DFT results

Task: estimate the DD-PBE0 on HSE06 geometries result for Au incorporated on the Mg sublattice in B1 magnesium oxide (charge +2, spin 1/2, about D4h symmetry, nucleus: Au with 6 O at 2.02 to 2.21 Å, part of the defect and with the most spin) (remark: transition-metal guests' couplings missed their lab check; the orbital term is left out, and may be large).
Answer: isotropic HFCC of gold-197 -85.1 MHz and ¹⁹⁷Au anisotropic hyperfine coupling b (A_∥ = a + 2b) 17.5 MHz

Q: What does PBEsol on HSE06 geometries give for Au incorporated on the Sn sublattice in cassiterite (tin dioxide) (charge -1, spin 1, about D2h symmetry, nucleus: Au with 6 O at 2.13 to 2.16 Å, part of the defect and with the most spin) (remark: transition-metal guests' couplings missed their lab check; the ground state is unsure; the orbital term is left out, and may be large)?
A: The isotropic HFCC of gold-197 is -87.6 MHz and the ¹⁹⁷Au anisotropic hyperfine coupling b (A_∥ = a + 2b) is -1.55 MHz.

Task: estimate the r²SCAN on HSE06 geometries result for Au on Hf's site in HfZrO4 (Pc) (polar orthorhombic phase, Hf and Zr in alternate (001) planes, charge 0, spin 1/2, about C1 symmetry, nucleus: Au with 5 O at 2.00 to 2.20 Å, part of the defect, 2.2 Å from the atom with the most spin) (remark: transition-metal guests' couplings missed their lab check; the orbital term is left out, and may be large).
Answer: isotropic HFCC of gold-197 53.1 MHz and ¹⁹⁷Au anisotropic hyperfine coupling b (A_∥ = a + 2b) 15.3 MHz

Task: estimate the HSE06 result for Au incorporated on the Ga sublattice in InGaZnO4 (IGZO) (P2/m, No. 10) (Ga and Zn ordered in rows, charge -1, spin 1/2, about Cs symmetry, nucleus: Au with 5 O at 2.07 to 2.35 Å, part of the defect and with the most spin) (remark: transition-metal guests' couplings missed their lab check; the orbital term is left out, and may be large).
Answer: isotropic HFCC of gold-197 -15.0 MHz and ¹⁹⁷Au anisotropic hyperfine coupling b (A_∥ = a + 2b) 24.2 MHz

Q: What does DD-PBE0 on HSE06 geometries give for Au on Ge's site in diamond-cubic Ge (Fd-3m) (at the measured lattice, charge -2, spin 1/2, about Cs symmetry, nucleus: Au with 4 Ge at 2.42 to 2.45 Å, part of the defect, 2.45 Å from the atom with the most spin) (remark: transition-metal guests' couplings missed their lab check; sensitive to the k-mesh; rough, as it's sensitive to the k-mesh; the orbital term is left out, and may be large)?
A: The isotropic HFCC of gold-197 is -12.0 MHz and the ¹⁹⁷Au anisotropic hyperfine coupling b (A_∥ = a + 2b) is 12.7 MHz.